First-principles data

sodium palladium oxide (Na2PdO2) (space group Immm), temperature: 600, bands: hse06, doping: 19 by Boltzmann transport at a constant relaxation time (r²SCAN's bands fitted to HSE06's, with spin-orbit coupling) => Seebeck coefficient at 600 K and a hole concentration of 10¹⁹ cm⁻³ in the constant relaxation time approximation 618 μV/K, transport effective mass at a hole density of 10¹⁹ cm⁻³ and 600 K 2.79 m_e, Fermi surface complexity factor at a hole concentration of 10¹⁹ cm⁻³ and 600 K 3.2, p-type power factor maximised over carrier concentration at 600 K for a 10 fs scattering time 52.4 μW/(cm K²), best-axis power factor S²σ at optimal hole doping at 600 K for a relaxation time of 10 fs 137.5 μW/(cm K²), p-type power factor anisotropy at 600 K (best-axis peak over worst-axis value at the same doping) 17.0
LaMnSbO6 (space group P312), (10-11) surface by r2SCAN meta-GGA => surface energy 1.11 J/m²
Cu(NH3)Cl (space group I213), (321) surface by r2SCAN meta-GGA => surface energy 0.14 J/m²
ErRh2B2C (space group I4/mmm) by DFT (PBEsol) => B_0 222 GPa